Relaxed structures from a DFT study of P substituting for Si at the coincidence interface of tetragonal MoSi2(110) with TiN(001)

They can include metastable forms and reference structures, such as a clean host or a free molecule. Learned potentials proposed many of the starting structures, and made any amorphous part.

A periodic cell (Mo36N48PSi71Ti48), relaxed in r2SCAN with the first 42 atoms held:
204
Lattice="9.0347 0 0 -2.2909 11.755 0 0 0 22.8702" pbc="T T T"
N 0.234 2.967 19.016
N 0.354 5.9 19.038
N 3.402 5.889 19.049
N 6.381 5.885 19.012
N 0.542 8.801 19.038
N 3.549 8.817 19.012
N 6.528 8.812 19.049
N 0.661 11.735 19.016
Ti 1.741 4.432 19.087
Ti 7.868 4.49 19.138
Ti 1.939 7.335 19.089
Ti -1.043 7.367 19.089
Ti 2.062 10.212 19.138
Ti -0.845 10.27 19.087
N 3.169 2.986 19.243
N 6.285 2.974 19.232
Ti 4.832 4.366 19.161
Ti 5.098 10.336 19.161
N -2.274 11.716 19.243
N 3.646 11.728 19.232
Ti 4.453 1.367 19.298
Ti 7.768 1.58 19.298
Ti 4.965 7.351 19.362
Ti 1.593 1.473 19.489
Mo 2.753 3.388 21.63
Mo -1.858 11.313 21.63
Si 2.808 0.728 21.701
Si 0.378 2.219 21.701
Mo 7.155 3.436 21.716
Si 0.463 4.779 21.66
Si 2.681 6.054 21.713
Si 7.207 6.079 21.724
Si 2.723 8.623 21.724
Si 7.25 8.648 21.713
Si 0.433 9.923 21.66
Mo 2.775 11.266 21.716
Si 7.232 0.849 21.844
Si 4.989 2.098 21.844
Si 4.942 4.861 21.774
Si 4.988 9.841 21.774
Mo 0.448 7.351 21.876
Mo 4.965 7.351 21.97
Si 6.104 0.142 1.124
Si 1.581 0.161 1.065
Mo 3.839 1.459 1.098
Mo 8.381 1.487 1.098
Si 1.605 2.784 1.065
Si 6.116 2.804 1.124
Si -0.693 4.097 1.077
Si 3.815 4.073 1.075
Mo 1.576 5.362 1.133
Si -0.675 6.7 1.122
Si 1.57 8.001 1.122
Mo -0.682 9.339 1.133
Si 1.588 10.604 1.077
Si 6.115 10.628 1.075
Mo 6.101 5.362 1.163
Si 3.82 6.701 1.168
Si 6.11 8 1.168
Mo 3.829 9.338 1.163
Si 2.73 0.82 3.375
Si 7.257 0.831 3.377
Si 0.455 2.124 3.375
Si 4.963 2.114 3.377
Mo 2.715 3.422 3.374
Mo 7.24 3.42 3.384
Si 0.463 4.741 3.377
Si 4.977 4.744 3.378
Si 2.69 6.032 3.393
Si 7.215 6.039 3.391
Mo 0.447 7.349 3.4
Mo 4.965 7.349 3.412
Si 2.714 8.661 3.392
Si 7.239 8.668 3.394
Si 0.431 9.958 3.376
Si 4.952 9.956 3.379
Mo -1.822 11.279 3.375
Mo 2.689 11.279 3.381
Si 1.588 0.163 5.636
Si 6.104 0.157 5.628
Mo 3.843 1.474 5.641
Mo 8.373 1.473 5.647
Si 1.596 2.78 5.634
Si 6.116 2.787 5.632
Si -0.684 4.081 5.637
Si 3.824 4.072 5.631
Mo 3.827 9.316 5.649
Si 1.576 10.617 5.634
Si 6.104 10.625 5.635
Mo 1.579 5.383 5.665
Mo 6.105 5.38 5.65
Si -0.668 6.705 5.659
Si 3.845 6.704 5.663
Si 1.561 7.995 5.658
Si 6.084 7.996 5.665
Mo -0.686 9.315 5.662
Si 2.743 0.816 7.931
Si 7.263 0.824 7.885
Si 0.44 2.127 7.932
Si 4.954 2.108 7.882
Mo 2.707 3.405 7.918
Mo 7.223 3.39 7.925
Si 0.47 4.743 7.928
Si 4.956 4.764 7.864
Si 7.223 6.043 7.925
Mo 0.446 7.348 7.928
Mo 4.969 7.346 7.906
Si 2.707 8.651 7.922
Si 4.966 9.938 7.88
Si 0.427 9.956 7.931
Mo -1.81 11.293 7.922
Mo 2.686 11.296 7.882
Si 2.688 6.037 7.971
Si 7.243 8.666 7.975
Si 6.157 0.065 10.03
Mo 6.091 5.349 10.015
Mo 3.842 9.312 10.023
P 6.076 2.866 10.088
Si 3.833 4.104 10.091
Si -0.703 4.165 10.122
Si 1.645 10.564 10.125
Si 6.084 10.616 10.104
Si 1.542 0.24 10.171
Mo 3.941 1.467 10.217
Mo 8.286 1.504 10.215
Si 1.649 2.714 10.172
Mo 1.572 5.326 10.196
Si -0.659 6.73 10.244
Si 3.828 6.754 10.22
Si 6.111 7.934 10.22
Si 1.565 7.984 10.246
Mo -0.667 9.387 10.201
Ti 0.281 3.021 12.442
Ti 0.617 11.689 12.423
Ti 0.058 0.019 12.621
N 4.527 1.424 12.581
N 7.703 1.528 12.586
Ti 3.137 2.935 12.631
Ti 6.359 3.067 12.582
Ti 3.568 11.634 12.608
N 1.792 4.504 12.716
Ti 3.404 5.852 12.716
Ti 6.422 5.983 12.725
Ti 3.507 8.722 12.724
Ti 6.521 8.856 12.7
N -0.891 10.203 12.711
N 1.597 1.474 12.827
N 4.794 4.374 12.819
N 7.861 4.459 12.815
Ti 0.353 5.906 12.839
N -1.08 7.35 12.849
N 1.976 7.358 12.849
Ti 0.546 8.803 12.842
N 2.071 10.252 12.819
N 5.142 10.33 12.826
N 4.965 7.352 12.889
N 2.996 0.01 14.834
N 6.016 0.026 14.831
N 9.03 0.014 14.824
Ti 1.594 1.473 14.804
Ti 4.607 1.477 14.794
Ti 7.616 1.473 14.793
N 0.193 2.94 14.828
N 3.195 2.936 14.825
N 6.208 2.922 14.825
N 6.382 5.868 14.846
N 3.549 8.837 14.848
Ti 1.79 4.399 14.89
Ti 4.815 4.388 14.853
Ti 7.784 4.377 14.857
N 0.365 5.882 14.867
N 3.382 5.866 14.851
Ti -1.078 7.348 14.911
Ti 1.975 7.358 14.912
Ti 4.966 7.353 14.871
N 0.531 8.823 14.868
N 6.551 8.838 14.85
Ti -0.894 10.305 14.891
Ti 2.145 10.328 14.862
Ti 5.121 10.316 14.851
Ti -0.005 0.026 17.004
Ti 3.012 0.047 17.014
Ti 6.012 0.033 17.032
N 1.593 1.474 17.004
N 4.603 1.478 17.042
N 7.619 1.47 17.043
Ti 0.174 2.901 17.012
Ti 3.191 2.922 17.002
Ti 6.211 2.916 17.035
N 1.788 4.404 17.004
N 4.795 4.389 17.041
N 7.807 4.399 17.02
Ti 0.367 5.873 16.961
Ti 3.417 5.89 17.014
Ti 6.366 5.887 17.006
N 1.96 7.345 17.017
N -1.064 7.358 17.016
N 4.966 7.352 17.023
Ti 0.529 8.829 16.96
Ti 3.565 8.815 17.007
Ti 6.514 8.812 17.017
N -0.892 10.299 17.004
N 2.123 10.304 17.023
N 5.137 10.314 17.042

A periodic cell (Mo36N48PSi71Ti48), relaxed in r2SCAN with the first 42 atoms held:
204
Lattice="9.0347 0 0 -2.2909 11.755 0 0 0 22.8702" pbc="T T T"
N 0.234 2.967 19.016
N 0.354 5.9 19.038
N 3.402 5.889 19.049
N 6.381 5.885 19.012
N 0.542 8.801 19.038
N 3.549 8.817 19.012
N 6.528 8.812 19.049
N 0.661 11.735 19.016
Ti 1.741 4.432 19.087
Ti 7.868 4.49 19.138
Ti 1.939 7.335 19.089
Ti -1.043 7.367 19.089
Ti 2.062 10.212 19.138
Ti -0.845 10.27 19.087
N 3.169 2.986 19.243
N 6.285 2.974 19.232
Ti 4.832 4.366 19.161
Ti 5.098 10.336 19.161
N -2.274 11.716 19.243
N 3.646 11.728 19.232
Ti 4.453 1.367 19.298
Ti 7.768 1.58 19.298
Ti 4.965 7.351 19.362
Ti 1.593 1.473 19.489
Mo 2.753 3.388 21.63
Mo -1.858 11.313 21.63
Si 2.808 0.728 21.701
Si 0.378 2.219 21.701
Mo 7.155 3.436 21.716
Si 0.463 4.779 21.66
Si 2.681 6.054 21.713
Si 7.207 6.079 21.724
Si 2.723 8.623 21.724
Si 7.25 8.648 21.713
Si 0.433 9.923 21.66
Mo 2.775 11.266 21.716
Si 7.232 0.849 21.844
Si 4.989 2.098 21.844
Si 4.942 4.861 21.774
Si 4.988 9.841 21.774
Mo 0.448 7.351 21.876
Mo 4.965 7.351 21.97
Si 1.594 0.146 1.065
Si 6.118 0.127 1.122
Mo 3.852 1.443 1.096
Mo 8.395 1.472 1.095
Si 1.618 2.768 1.063
Si 6.129 2.788 1.122
Si -0.68 4.082 1.074
Si 3.827 4.057 1.072
Mo 1.589 5.346 1.127
Si -0.662 6.684 1.119
Si 1.584 7.986 1.119
Mo -0.668 9.324 1.129
Si 1.601 10.589 1.074
Si 6.128 10.613 1.074
Mo 6.114 5.348 1.158
Si 3.832 6.685 1.166
Si 6.124 7.985 1.164
Mo 3.843 9.323 1.16
Si 2.755 0.791 3.374
Si 7.282 0.801 3.374
Si 0.48 2.095 3.371
Si 4.987 2.085 3.373
Mo 2.74 3.392 3.366
Mo 7.264 3.393 3.376
Si 0.489 4.712 3.37
Si 5 4.714 3.371
Si 2.715 6.002 3.388
Si 7.24 6.011 3.384
Mo 0.473 7.321 3.391
Mo 4.989 7.32 3.404
Si 2.741 8.633 3.388
Si 7.264 8.64 3.387
Si 0.457 9.931 3.368
Si 4.978 9.928 3.376
Mo -1.797 11.25 3.37
Mo 2.715 11.251 3.377
Si 1.625 0.12 5.636
Si 6.141 0.116 5.627
Mo 3.879 1.434 5.638
Mo 8.411 1.427 5.637
Si 1.634 2.737 5.629
Si 6.149 2.743 5.621
Si -0.645 4.038 5.625
Si 3.861 4.029 5.626
Mo 6.133 5.345 5.637
Si -0.627 6.662 5.643
Si 1.603 7.954 5.646
Mo -0.647 9.274 5.645
Mo 3.868 9.269 5.644
Si 1.615 10.577 5.627
Si 6.14 10.583 5.636
Mo 1.623 5.336 5.65
Si 3.881 6.66 5.656
Si 6.116 7.954 5.653
Si 2.785 0.757 7.935
Si 7.31 0.783 7.886
Si 4.998 2.05 7.887
Si 0.487 2.071 7.923
Mo 2.75 3.354 7.917
Mo 7.284 3.358 7.871
Si 0.519 4.681 7.919
Si 5.012 4.701 7.869
Si 7.282 5.977 7.883
Mo 0.506 7.272 7.892
Mo 5.027 7.304 7.927
Si 2.763 8.605 7.923
Si 7.294 8.608 7.914
Si 0.488 9.9 7.908
Si 5.014 9.901 7.894
Mo -1.771 11.237 7.918
Mo 2.736 11.238 7.873
Si 2.733 5.972 7.96
Si 6.202 0.043 10.018
Si 6.125 2.782 10.02
Mo 6.139 5.342 9.995
Mo 3.915 9.263 10.044
Si 3.907 4.016 10.094
Si -0.708 4.082 10.101
Mo -0.587 9.229 10.064
Si 1.678 10.481 10.135
Si 1.595 0.12 10.194
Mo 3.969 1.387 10.235
Mo 8.341 1.466 10.191
Si 1.677 2.621 10.162
Mo 1.627 5.227 10.227
Si -0.572 6.629 10.182
Si 3.825 6.673 10.19
P 6.205 7.802 10.186
Si 1.613 7.933 10.231
Si 6.159 10.597 10.173
Ti 6.455 8.923 12.345
Ti 0.273 3.027 12.418
Ti 0.607 11.703 12.488
N 4.505 1.43 12.595
N 7.68 1.543 12.605
Ti 3.111 2.943 12.581
Ti 6.359 3.093 12.648
Ti 3.545 11.652 12.612
Ti 0.02 0.044 12.732
N 1.77 4.526 12.67
Ti 3.378 5.856 12.714
N 1.578 1.498 12.844
N 4.773 4.405 12.805
N 7.84 4.473 12.8
Ti 0.339 5.928 12.825
Ti 6.412 6.043 12.765
N -1.128 7.405 12.827
N 1.943 7.388 12.834
Ti 3.476 8.748 12.771
Ti 0.455 8.824 12.818
N 2.055 10.277 12.802
N 4.961 7.394 12.87
N -0.95 10.266 12.86
N 5.114 10.349 12.87
N 2.982 0.026 14.843
N 6 0.036 14.837
Ti 1.588 1.492 14.818
Ti 4.589 1.497 14.795
Ti 7.598 1.494 14.821
N 6.196 2.946 14.825
N 0.182 2.959 14.84
N 3.181 2.954 14.819
Ti 4.796 4.407 14.844
N 3.366 5.885 14.838
N 6.37 5.89 14.846
N 9.011 0.035 14.862
Ti 1.781 4.412 14.887
Ti 7.781 4.403 14.854
N 0.345 5.901 14.851
Ti -1.105 7.388 14.914
Ti 1.946 7.367 14.899
Ti 4.954 7.382 14.872
N 0.511 8.838 14.864
N 3.526 8.849 14.855
N 6.53 8.854 14.897
Ti -0.925 10.298 14.893
Ti 2.119 10.336 14.873
Ti 5.121 10.313 14.856
Ti 6.003 0.04 17.044
Ti 9.023 0.033 17.005
Ti 3.012 0.059 17.017
N 1.59 1.484 17.012
N 4.596 1.487 17.041
Ti 0.166 2.909 17.014
Ti 3.186 2.931 17.011
Ti 6.203 2.929 17.013
N 1.781 4.413 16.998
N 4.784 4.398 17.038
N 7.803 4.409 17.02
Ti 0.358 5.879 16.952
Ti 3.408 5.9 17.006
Ti 6.359 5.902 16.995
N -1.073 7.365 17.018
N 1.948 7.35 17.011
N 4.959 7.359 17.028
Ti 0.519 8.834 16.965
Ti 3.555 8.82 16.998
Ti 6.496 8.813 17.04
N -0.903 10.306 17.028
N 2.116 10.312 17.028
N 7.611 1.48 17.053
N 5.127 10.319 17.055

A periodic cell (Mo36N48PSi71Ti48), relaxed in r2SCAN with the first 42 atoms held:
204
Lattice="9.0347 0 0 -2.2909 11.755 0 0 0 22.8702" pbc="T T T"
N 0.234 2.967 19.016
N 0.354 5.9 19.038
N 3.402 5.889 19.049
N 6.381 5.885 19.012
N 0.542 8.801 19.038
N 3.549 8.817 19.012
N 6.528 8.812 19.049
N 0.661 11.735 19.016
Ti 1.741 4.432 19.087
Ti 7.868 4.49 19.138
Ti 1.939 7.335 19.089
Ti -1.043 7.367 19.089
Ti 2.062 10.212 19.138
Ti -0.845 10.27 19.087
N 3.169 2.986 19.243
N 6.285 2.974 19.232
Ti 4.832 4.366 19.161
Ti 5.098 10.336 19.161
N -2.274 11.716 19.243
N 3.646 11.728 19.232
Ti 4.453 1.367 19.298
Ti 7.768 1.58 19.298
Ti 4.965 7.351 19.362
Ti 1.593 1.473 19.489
Mo 2.753 3.388 21.63
Mo -1.858 11.313 21.63
Si 2.808 0.728 21.701
Si 0.378 2.219 21.701
Mo 7.155 3.436 21.716
Si 0.463 4.779 21.66
Si 2.681 6.054 21.713
Si 7.207 6.079 21.724
Si 2.723 8.623 21.724
Si 7.25 8.648 21.713
Si 0.433 9.923 21.66
Mo 2.775 11.266 21.716
Si 7.232 0.849 21.844
Si 4.989 2.098 21.844
Si 4.942 4.861 21.774
Si 4.988 9.841 21.774
Mo 0.448 7.351 21.876
Mo 4.965 7.351 21.97
Si 6.103 0.14 1.123
Si 1.579 0.159 1.064
Mo 3.838 1.457 1.098
Mo 8.38 1.484 1.098
Si 1.604 2.782 1.064
Si 6.115 2.801 1.123
Si -0.694 4.095 1.075
Si 3.814 4.071 1.073
Mo 1.575 5.359 1.133
Si -0.676 6.697 1.121
Si 1.568 7.998 1.122
Mo -0.683 9.336 1.133
Si 1.586 10.601 1.075
Si 6.113 10.625 1.074
Mo 6.099 5.36 1.163
Si 3.818 6.699 1.168
Si 6.109 7.997 1.168
Mo 3.827 9.336 1.163
Si 2.727 0.815 3.371
Si 7.254 0.826 3.373
Si 0.452 2.119 3.372
Si 4.96 2.11 3.374
Mo 2.712 3.418 3.374
Mo 7.238 3.416 3.38
Si 0.461 4.737 3.373
Si 4.974 4.74 3.379
Si 2.687 6.027 3.393
Si 7.212 6.035 3.39
Mo 0.445 7.343 3.401
Mo 4.962 7.345 3.411
Si 2.711 8.655 3.391
Si 7.236 8.662 3.393
Si 0.427 9.953 3.375
Si 4.949 9.951 3.378
Mo -1.825 11.274 3.373
Mo 2.685 11.275 3.381
Si 6.101 0.149 5.624
Si 1.583 0.155 5.632
Mo 3.836 1.473 5.641
Mo 8.372 1.464 5.641
Si 1.591 2.773 5.623
Si 6.112 2.781 5.622
Si -0.686 4.076 5.632
Si 3.819 4.066 5.635
Mo 6.098 5.377 5.648
Mo 3.823 9.306 5.647
Si 1.571 10.61 5.63
Si 6.099 10.617 5.632
Mo 1.578 5.372 5.667
Si -0.674 6.697 5.661
Si 3.842 6.697 5.663
Si 1.556 7.988 5.658
Si 6.078 7.989 5.666
Mo -0.692 9.307 5.661
Si 2.736 0.805 7.923
Si 7.261 0.822 7.886
Si 0.437 2.118 7.918
Si 4.96 2.092 7.872
Mo 7.239 3.397 7.879
Si 0.462 4.736 7.932
Si 4.962 4.75 7.863
Si 7.21 6.031 7.937
Mo 0.438 7.338 7.93
Mo 4.957 7.337 7.912
Si 2.698 8.648 7.921
Si 0.419 9.946 7.926
Si 4.957 9.934 7.879
Mo -1.818 11.285 7.915
Mo 2.678 11.284 7.872
Mo 2.717 3.406 7.959
Si 2.68 6.038 7.968
Si 7.233 8.655 7.973
Si 6.132 0.096 10.02
Si 6.09 2.793 10.023
Mo 6.044 5.335 10.038
Mo 3.83 9.325 10.02
P 3.812 4.022 10.115
Si -0.761 4.131 10.129
Si 1.629 10.556 10.116
Si 6.072 10.608 10.105
Si 1.538 0.203 10.17
Mo 3.91 1.445 10.189
Mo 8.297 1.478 10.216
Si 1.584 2.67 10.165
Mo 1.582 5.296 10.197
Si -0.678 6.698 10.238
Si 3.797 6.792 10.236
Si 6.101 7.918 10.221
Si 1.545 7.978 10.237
Mo -0.676 9.362 10.188
Ti 0.621 11.697 12.45
Ti 0.289 3.018 12.45
Ti 0.054 0.016 12.635
N 4.536 1.436 12.587
N 7.704 1.528 12.596
Ti 3.157 2.952 12.603
Ti 6.364 3.072 12.617
Ti 3.576 11.64 12.643
N 1.8 4.509 12.703
Ti 3.418 5.867 12.721
Ti 6.423 5.983 12.729
Ti 3.514 8.727 12.727
Ti 6.525 8.855 12.699
N -0.889 10.207 12.72
N 1.603 1.481 12.83
N 4.801 4.386 12.835
N 7.864 4.457 12.811
Ti 0.356 5.91 12.836
N -1.075 7.353 12.849
N 1.978 7.362 12.846
Ti 0.548 8.808 12.841
N 2.081 10.261 12.81
N 5.145 10.332 12.824
N 4.97 7.358 12.896
N -0.002 0.017 14.829
N 2.999 0.014 14.83
N 6.018 0.029 14.831
Ti 1.6 1.478 14.801
Ti 4.607 1.485 14.797
Ti 7.623 1.478 14.797
N 0.198 2.943 14.827
N 3.197 2.942 14.819
N 6.213 2.927 14.836
Ti 1.792 4.399 14.891
Ti 4.822 4.396 14.859
Ti 7.791 4.384 14.861
N 0.37 5.884 14.865
N 3.386 5.872 14.851
N 6.388 5.873 14.851
Ti -1.074 7.35 14.909
Ti 1.977 7.36 14.911
Ti 4.971 7.359 14.877
N 0.534 8.826 14.867
N 3.551 8.84 14.85
N 6.555 8.841 14.852
Ti -0.893 10.306 14.891
Ti 2.146 10.329 14.864
Ti 5.124 10.316 14.856
Ti -0.003 0.028 17.006
Ti 3.013 0.049 17.014
Ti 6.011 0.032 17.021
N 1.596 1.476 17.004
N 4.604 1.48 17.046
N 7.621 1.472 17.045
Ti 0.179 2.904 17.013
Ti 3.194 2.924 17.003
Ti 6.214 2.917 17.034
N 1.791 4.406 17.003
N 4.795 4.39 17.045
N 7.81 4.401 17.022
Ti 0.367 5.875 16.96
Ti 3.416 5.89 17.014
Ti 6.369 5.891 17.008
N 1.961 7.346 17.017
N -1.062 7.36 17.016
N 4.967 7.353 17.025
Ti 0.532 8.831 16.959
Ti 3.566 8.816 17.008
Ti 6.517 8.814 17.018
N -0.891 10.3 17.005
N 2.124 10.305 17.023
N 5.139 10.316 17.043

A periodic cell (Mo36N48PSi71Ti48), relaxed in r2SCAN with the first 42 atoms held:
204
Lattice="9.0347 0 0 -2.2909 11.755 0 0 0 22.8702" pbc="T T T"
N 0.234 2.967 19.016
N 0.354 5.9 19.038
N 3.402 5.889 19.049
N 6.381 5.885 19.012
N 0.542 8.801 19.038
N 3.549 8.817 19.012
N 6.528 8.812 19.049
N 0.661 11.735 19.016
Ti 1.741 4.432 19.087
Ti 7.868 4.49 19.138
Ti 1.939 7.335 19.089
Ti -1.043 7.367 19.089
Ti 2.062 10.212 19.138
Ti -0.845 10.27 19.087
N 3.169 2.986 19.243
N 6.285 2.974 19.232
Ti 4.832 4.366 19.161
Ti 5.098 10.336 19.161
N -2.274 11.716 19.243
N 3.646 11.728 19.232
Ti 4.453 1.367 19.298
Ti 7.768 1.58 19.298
Ti 4.965 7.351 19.362
Ti 1.593 1.473 19.489
Mo 2.753 3.388 21.63
Mo -1.858 11.313 21.63
Si 2.808 0.728 21.701
Si 0.378 2.219 21.701
Mo 7.155 3.436 21.716
Si 0.463 4.779 21.66
Si 2.681 6.054 21.713
Si 7.207 6.079 21.724
Si 2.723 8.623 21.724
Si 7.25 8.648 21.713
Si 0.433 9.923 21.66
Mo 2.775 11.266 21.716
Si 7.232 0.849 21.844
Si 4.989 2.098 21.844
Si 4.942 4.861 21.774
Si 4.988 9.841 21.774
Mo 0.448 7.351 21.876
Mo 4.965 7.351 21.97
Si 6.114 0.133 1.122
Si 1.591 0.152 1.064
Mo 3.849 1.449 1.097
Mo 8.392 1.477 1.096
Si 1.615 2.775 1.063
Si 6.126 2.795 1.123
Si -0.682 4.088 1.075
Si 3.825 4.064 1.073
Mo 1.587 5.352 1.13
Si -0.665 6.69 1.121
Si 1.58 7.991 1.121
Mo -0.672 9.33 1.132
Si 1.597 10.595 1.075
Si 6.125 10.618 1.073
Mo 6.111 5.354 1.161
Si 3.83 6.691 1.168
Si 6.12 7.99 1.167
Mo 3.839 9.329 1.163
Si 2.75 0.803 3.372
Si 7.275 0.812 3.372
Si 0.475 2.107 3.37
Si 4.982 2.097 3.372
Mo 2.735 3.404 3.37
Mo 7.259 3.404 3.38
Si 0.484 4.724 3.374
Si 4.996 4.727 3.375
Si 2.71 6.014 3.391
Si 7.235 6.021 3.389
Mo 0.467 7.332 3.397
Mo 4.985 7.331 3.41
Si 2.734 8.642 3.391
Si 7.258 8.649 3.391
Si 0.45 9.94 3.373
Si 4.971 9.938 3.377
Mo -1.803 11.261 3.372
Mo 2.708 11.261 3.379
Si 1.616 0.134 5.628
Si 6.132 0.13 5.623
Mo 8.399 1.448 5.636
Mo 3.872 1.451 5.64
Si 1.627 2.757 5.627
Si 6.141 2.759 5.619
Si 3.855 4.05 5.63
Si -0.655 4.054 5.634
Mo 6.132 5.354 5.649
Mo 3.856 9.287 5.647
Si 1.604 10.59 5.629
Si 6.13 10.597 5.631
Mo 1.613 5.358 5.658
Si -0.635 6.679 5.654
Si 3.875 6.677 5.665
Si 1.592 7.969 5.656
Si 6.111 7.97 5.662
Mo -0.657 9.286 5.656
Si 2.778 0.776 7.918
Si 7.299 0.795 7.875
Si 0.491 2.083 7.903
Si 4.989 2.071 7.886
Mo 2.742 3.376 7.913
Mo 7.299 3.378 7.91
Si 0.509 4.708 7.918
Si 5.007 4.721 7.882
Si 7.263 6.022 7.906
Mo 0.486 7.31 7.926
Mo 5.004 7.311 7.914
Si 2.744 8.622 7.926
Si 0.463 9.923 7.924
Si 4.998 9.906 7.883
Mo -1.778 11.253 7.903
Mo 2.721 11.259 7.874
Si 2.724 5.999 7.974
Si 7.278 8.633 7.969
Si 6.193 0.066 10.02
Si 6.084 2.769 10.038
Mo 6.169 5.31 10.015
Mo 3.879 9.286 10.037
P -0.712 4.075 10.109
Si 3.886 4.051 10.102
Si 1.678 10.53 10.128
Si 6.118 10.589 10.101
Si 1.574 0.186 10.154
Mo 3.944 1.398 10.22
Mo 8.351 1.445 10.15
Si 1.709 2.645 10.151
Mo 1.588 5.27 10.203
Si -0.61 6.714 10.249
Si 3.857 6.704 10.22
Si 6.155 7.874 10.213
Si 1.607 7.954 10.246
Mo -0.625 9.345 10.178
Ti 0.251 3.064 12.301
Ti 0.608 11.697 12.48
N 4.509 1.43 12.597
N 7.693 1.557 12.574
Ti 3.118 2.94 12.632
Ti 6.491 8.877 12.615
Ti 3.547 11.639 12.611
Ti 0.036 0.056 12.653
Ti 6.34 3.075 12.682
N 1.758 4.509 12.69
Ti 3.373 5.852 12.745
Ti 6.405 5.999 12.721
Ti 3.48 8.728 12.74
N -0.912 10.219 12.707
N 1.565 1.512 12.823
N 4.771 4.393 12.815
N 7.837 4.463 12.85
N 1.95 7.363 12.844
Ti 0.518 8.807 12.834
N 2.06 10.257 12.804
N 5.119 10.346 12.831
Ti 0.333 5.92 12.85
N -1.106 7.364 12.858
N 4.949 7.358 12.888
N 2.98 0.018 14.821
N 6.004 0.035 14.832
N 9.016 0.023 14.827
Ti 1.577 1.484 14.801
Ti 4.588 1.481 14.799
Ti 7.617 1.492 14.812
N 3.179 2.945 14.824
N 6.194 2.933 14.837
N 3.535 8.843 14.849
N 6.536 8.85 14.848
Ti 5.113 10.321 14.842
N 0.18 2.951 14.861
Ti 1.76 4.39 14.9
Ti 4.801 4.404 14.86
Ti 7.781 4.396 14.871
N 0.35 5.893 14.873
N 3.364 5.873 14.853
N 6.368 5.879 14.854
Ti -1.101 7.362 14.913
Ti 1.956 7.362 14.914
Ti 4.958 7.369 14.868
N 0.515 8.831 14.863
Ti -0.913 10.308 14.879
Ti 2.13 10.333 14.864
Ti 6.005 0.036 17.034
Ti 9.025 0.03 16.997
Ti 3.005 0.05 17.01
N 1.588 1.477 17.007
N 4.595 1.481 17.043
Ti 0.17 2.902 17.018
Ti 3.183 2.923 16.999
Ti 6.205 2.922 17.014
N 1.781 4.409 17.006
N 4.786 4.393 17.044
N 7.801 4.405 17.031
Ti 0.359 5.878 16.961
Ti 3.41 5.897 17.009
Ti 6.358 5.897 17.01
N 1.952 7.349 17.017
N -1.071 7.364 17.017
N 4.96 7.358 17.024
Ti 0.524 8.834 16.96
Ti 3.558 8.82 17.005
Ti 6.506 8.818 17.026
N -0.9 10.303 17.001
N 2.117 10.308 17.021
N 5.13 10.318 17.042
N 7.612 1.473 17.051
